Simulation summary

Task: estimate the HSE result for calcite-type VBO3 (R-3c, No. 167).
Answer: bulk modulus K at the HSE06 level 207 GPa, HSE06 shear modulus G 102 GPa and modulus of elasticity (HSE06) 262 GPa

Task: estimate the HSE result for wurtzite-derived Zn3MoN4.
Answer: bulk modulus K at the HSE06 level 156 GPa, HSE06 shear modulus G 66 GPa and modulus of elasticity (HSE06) 175 GPa

Q: What does HSE give for Cd2Ge2As3P (C2)?
A: The bulk modulus K at the HSE06 level is 65 GPa, the HSE06 shear modulus G is 34 GPa and the modulus of elasticity (HSE06) is 87 GPa.

Q: What does HSE give for cubic silver indium aluminum selenide (AgInAl4Se8) (F-43m, No. 216)?
A: The bulk modulus K at the HSE06 level is 70 GPa, the HSE06 shear modulus G is 26 GPa and the modulus of elasticity (HSE06) is 69 GPa.